- trigonal BaPb2(BO3)2 (space group P-3, no. 147): r2SCAN+rVV10 calculated layer band gap 4.18 eV, calculated layer band gap with spin-orbit coupling 4.10 eV
- rhombohedral Sr6BiAl(BO3)6 (space group R-3, no. 148), (3-2-12) slab, terminated by a half-occupied layer of O over O, a half-occupied layer of O and O, from the bulk band edges: HSE06 hybrid DFT electron affinity 0.9 eV